crystal  system  functional  remark  quadrupole coupling C_Q of ¹⁷O [MHz]  field-gradient asymmetry η
amorphous InGaZnO4  O atom (bonded to 2 In, 1 Ga and 1 Zn; 2.79 Å from the defect) at interstitial H (charge +1; as a hydroxyl; nearest metals Zn at 2.2 Å, Zn at 2.4 Å, Zn at 2.7 Å, In at 2.7 Å and In at 2.9 Å)  r2SCAN  such values missed their lab check; a learned potential made the glass  -3.52  0.83